DFT results

Q: What does r²SCAN give for Ba₃Tl₂P₄ in No. 15?
A: The heat of formation is -0.8 eV/atom.

Task: estimate the r2SCAN+rVV10 result for Nb₃Se₈I₄ in No. 10.
Answer: heat of formation -0.6 eV/atom